Simulation summary

non-spin-polarized r2SCAN+rVV10//rev-vdW-DF2 predicts that the reaction AlH(CH3)I* → AlHI* + CH3* on θ-CuAl2(101) (remark: the same calculation in rev-vdW-DF2 missed its lab check; these minima needn't be the lowest) has a ΔE‡_fwd relative to the local minimum adjoining the TS on the reactant side of 0.011 eV and a reverse E_a from the product-side minimum next to the TS of 0.184 eV.
non-spin-polarized r2SCAN+rVV10//rev-vdW-DF2 predicts that the reaction SiI2OH* → SiIOH* + I* on Mo5Si3(110) (remark: the same calculation in rev-vdW-DF2 missed its lab check; these minima needn't be the lowest) has a ΔE‡_fwd relative to the local minimum adjoining the TS on the reactant side of 0.328 eV and a reverse E_a from the product-side minimum next to the TS of 0.709 eV.